First-principles data

When yttrium zirconium phosphide (YZr26P27) [#225] is calculated with DFT-r2SCAN, the formation energy from the elements is -1.52 eV atom⁻¹.

We ran DFT-HSE06 on calcium bismuth scandium oxide (Ca2BiScO6) [#14] and found that its formation energy from the elements is -2.49 eV atom⁻¹.

When the (111) facet of intermetallic HgPb26 [#225] is calculated with DFT-r2SCAN, the r2SCAN E_ads(NH3, molecular) is -0.24 eV.

We ran DFT-r2SCAN on the (102) facet of intermetallic FePt2 [#139] and found that its work function Φ is 4.88 eV.